Computed values

Q: What does r²SCAN ΔSCF on r²SCAN+rVV10 geometries give for a surface Hf atom (bonded to 6 O, and to O of the adsorbate; 1.6 Å below the adsorbate-free surface's top heavy atom) beside the adsorbed product of the step O-Sn(NMe2)3* + H2O → O-Sn(NMe2)2(OH)* + HNMe2 (earlier: Sn(NMe2)4 binds at O-H and loses NMe2 as HNMe2) on hydroxylated (-111) face of monoclinic-phase HfO2 bearing 2.3 terminal and 2.3 bridging OH groups per square nanometer (adsorbed at an areal density of 0.76/nm²) (remark: its lab check passed, but had no case like this; its calibration, in a metal, may not carry over; the product may have lower forms; less sure for a transition metal in a compound)?
A: The core-level Hf 4f7/2 binding energy (from the vacuum level of the adsorbate-free surface, calibrated to one measured line) is 21.52 eV.